Q: What does PBEsol give for TaMoC2 in No. 174?
A: The bulk modulus is 299 GPa.

Task: estimate the HSE12s result for PdAgZn in No. 107 (remark: doubtful: it relaxed to a cell whose proportions differ from the given one's by over 8%).
Answer: bulk modulus 104 GPa